DFT results

1. HfSe2S (P21/m, monoclinic): r2SCAN+rVV10 D_calc 6.86 g/cm³, formation energy ΔE_cp relative to the most competing phases -6 meV atom⁻¹, cohesive energy (E_coh) 5.06 eV/atom
2. Ba3Cu4As4 (C2/m, monoclinic): r²SCAN D_calc 6.04 g/cm³, formation energy ΔE_cp relative to the most competing phases 60 meV atom⁻¹, cohesive energy (E_coh) 3.73 eV/atom, DOS at E_F 0.20 per eV per atom